First-principles data

C2Si (11-20) [P3m1], 5.9 Å thick layer | DFT-PBE | IP: 5.07 eV
NaGdSSe (11-20) [R3m], 4.1 Å thick layer | DFT-PBEsol | IP: 5.33 eV
ordered In0.5Al0.5Sb (11-20) [P3m1], 9.1 Å thick layer | DFT (LDA) | IP: 5.07 eV
ZnBi2Se4, sheet | hybrid DFT (HSE06) | IP: 5.77 eV